DFT results

Ba2ScNbO6 (P4/mmm), -3% biaxial strain in the (001) plane, other dimensions held by GGA-PBEsol -> average nearest-neighbor distance 2.126 Å, min. Ba–1NN distance 2.750 Å, longest Ba–neighbour distance in the first coordination sphere 2.983 Å
cubic mercury(II) telluride (F-43m), +1.5% shear strain between [110] and [001] by GGA-PBEsol -> average nearest-neighbor distance 2.817 Å, min. Te–1NN distance 2.817 Å, longest Te–neighbour distance in the first coordination sphere 2.821 Å
Sn2GeSi4 (R3m), +1% biaxial strain in the (0001) plane, other dimensions held by GGA-PBE -> average nearest-neighbor distance 2.488 Å, min. Sn–1NN distance 2.574 Å, longest Sn–neighbour distance in the first coordination sphere 2.765 Å
AgCuSn (P3m1), on the lattice of AgCuAl by GGA-PBEsol -> average nearest-neighbor distance 2.586 Å, average nearest-neighbor distance at the 12-coordinate Sn site 2.776 Å
VAsCl (P3m1), +3% biaxial strain in the (0001) plane, other dimensions held by PBE+D3(BJ) -> average nearest-neighbor distance 2.444 Å, min. V–1NN distance 2.414 Å, longest V–neighbour distance in the first coordination sphere 2.515 Å
TiMo3N4 (P-6m2), +1.6% uniaxial strain along [11-20], other dimensions held by GGA-PBEsol -> average nearest-neighbor distance 2.136 Å, min. Mo–1NN distance 2.122 Å, longest Mo–neighbour distance in the first coordination sphere 2.228 Å
BaSrHfTiO6 (Pmmm), +1.5% uniaxial strain along [001], other dimensions held by GGA-PBE -> average nearest-neighbor distance 2.191 Å, min. Ti–1NN distance 1.997 Å, longest Ti–neighbour distance in the first coordination sphere 2.054 Å
CdCuZnTe3 (Imm2), +1% uniaxial strain along [010], other dimensions held by GGA-PBEsol -> average nearest-neighbor distance 2.615 Å, min. Cd–1NN distance 2.792 Å, longest Cd–neighbour distance in the first coordination sphere 2.800 Å
VPtSe4 (C2/m), +2.4% biaxial strain in the (100) plane, other dimensions held by PBE+D3(BJ) -> average nearest-neighbor distance 2.530 Å, min. Pt–1NN distance 2.531 Å, longest Pt–neighbour distance in the first coordination sphere 2.554 Å
ordered Co2Hf0.5Zr0.5Si2 (Cmmm), +3.6% shear strain between [010] and [100] by GGA-PBEsol -> average nearest-neighbor distance 2.327 Å, min. Si–1NN distance 2.206 Å, longest Si–neighbour distance in the first coordination sphere 2.333 Å
germanium(II) selenide, 2D sheet, +1% biaxial strain in its plane by GGA-PBEsol -> average nearest-neighbor distance 2.501 Å, separation of the outermost nuclei along the surface normal 2.623 Å, min. Ge–1NN distance 2.501 Å, longest Ge–neighbour distance in the first coordination sphere 2.673 Å
vanadium(IV) selenide, 2D sheet, -1% biaxial strain in its plane by GGA-PBE -> average nearest-neighbor distance 2.497 Å, separation of the outermost nuclei along the surface normal 3.218 Å, min. V–1NN distance 2.497 Å, longest V–neighbour distance in the first coordination sphere 2.497 Å